Calculated properties

Within HISS, an O vacancy near the interface of SiO2 on the polar faces of 4H-SiC (4.3 Å into the amorphous SiO2 from interface 2, the C face, (000-1), of 4H-SiC against SiO2, at a site bonded to 2 Si) (remark: one site in one model; shallow levels aren't counted) is found to have a most stable charge state from the VBM to the CBM of 4H-SiC of 0.00 e.